Computed values

Crystal	Space group	System	Functional	Remark	Result
amorphous-phase InGaZnO4	-	O atom (bonded to 1 In, 2 Ga and 2 Zn; 3.98 Å from the defect) at interstitial H (charge +1; as a hydroxyl; nearest metals Ga at 2.3 Å, Zn at 2.6 Å, In at 2.8 Å, In at 2.9 Å and In at 3.0 Å)	r2SCAN meta-GGA	such values missed their lab check; a learned potential made the glass; includes a lasting rearrangement of the glass	¹⁷O quadrupolar coupling constant C_Q 1.91 MHz; EFG asymmetry parameter η 0.80
peroxide state of self-trapped holes (charge +2) in amorphous Ga-Zn oxide with cation ratio Ga:Zn = 2:1	-	on atoms within a few Å of an O site at the VBM, initially bonded to Ga (1.82 Å), Zn (1.90 Å) and Zn (1.94 Å)	DD-PBE0	a learned potential made the glass; not checked against measurements, and a related check on crystals missed; a single hole may be bound too weakly; one site in one model; a lower form of another sort isn't counted	effective Hubbard correlation energy U of the defect -1.42 eV
gas-phase dissociative ionization e⁻ + SiMe2(NMe2)2 → SiMe2(NMe2) + NMe2⁺ + 2 e⁻	-	-	ωB97M-V//ωB97X-D3(BJ)	not checked against measurements; a ground state's spin is unsure; the ion is taken intact, though it has a lower isomer	0 K thermochemical threshold energy 12.99 eV
MoOCl4 + SiI3 → MoOCl3 + SiClI3 reaction with all species adsorbed on Si-terminated Mo3Si(110)	-	-	optB88-vdW//rev-vdW-DF2	this method puts whole depositions too far uphill	reaction energy with each species adsorbed separately -0.16 eV
β-Ga2O3	C2/m	C on O's site next to Si on Ga's site, in its lowest form at each charge	DD-r2SCAN	the pair may not be bound; not checked against measurements	transition level ε(1+/0) measured from the VBM 3.50 eV; shift per unit pressure of the (+1/0) defect level measured from the valence band edge, E_T − E_V -2 meV/GPa; pressure derivative of the (+1/0) level depth below the conduction-band minimum 47 meV/GPa
wurtzite aluminum nitride	P63mc	vacancy-mediated Hf diffusion on the Al sublattice, path: the lowest for long-range travel, charge -2	DFT (PBEsol)	a rival form or path lies close; not checked against measurements	migration volume ΔV_m = ∂E_m/∂P 3.1 Å3; dE_m/dε for in-plane biaxial strain, (001) plane (ε > 0 in tension) 78 meV/%; lowest (signed) strain coefficient of the migration energy among orientations, under uniaxial tension along [100] 5 meV/%; highest change in migration barrier per unit tensile strain over all orientations, uniaxial stress along [100] 45 meV/%
amorphous ternary oxide containing indium and zinc in a mole ratio of 1 to 3	-	Zn atom (bonded to 5 O at 2.00 to 2.17 Å), quenched sample no. 3, free of defects	LAK on r2SCAN geometries	such values missed their lab check; a learned potential made the glass	⁶⁷Zn C_Q -4.0 MHz
wz-GaN:Be,Hf with 25% Be and 25% Hf as percentages of all cation sites	-	fully relaxed, single Ga24Be12Hf12N48 SQS	r2SCAN+rVV10	-	effective CN of N 3.7; mean N bond length 1.919 Å
bond scission of adsorbed CH3CH2CH2 that gives CH3CH2CH* and H* on ruthenium (10-15)	-	-	optB88-vdW//rev-vdW-DF2	not checked against measurements	reaction energy with each species adsorbed separately -0.20 eV
gas-phase ion-pair formation e⁻ + SiH3(hfac) → SiH3⁺ + hfac⁻ + e⁻	-	hfac: hexafluoroacetylacetonato	PBE0-D3(BJ)//ωB97X-D3(BJ)	not checked against measurements	0 K thermochemical threshold energy 8.18 eV
Cu	Fm-3m	interstitial P, another low site, P next to 7 Cu, 1.56 Å from the nearest ideal Cu site	r2SCAN meta-GGA	rough, from a coarse k-mesh	relaxation volume 22.5 Å3
rutile-structured TiO2	-	(111) film of C2/c symmetry, in-plane lattice interpolated 25% of the way from unstrained to MoO2, rutile prototype axes a ≤ b	DFT (PBEsol)	not checked against measurements	lattice parameter a 4.625 Å; b-axis lattice constant 4.625 Å; c lattice parameter 2.932 Å; V/f.u. 31.36 Å3; largest deviation of α, β or γ from 90° 0.8 deg